compound & space group & method & result \\
\hline
orthorhombic CrWTiHf2N5 & Imm2 & PBEsol & average DOS within approximately ±0.2 eV of the Fermi level 0.397 states/eV per atom; spin polarization near the Fermi level -8.01 %; largest single-site spin moment (m_max) 2.029 Bohr magnetons \\
monoclinic Fe3CoPd2 & C2/m & r²SCAN & computed band-gap energy 0.00 eV \\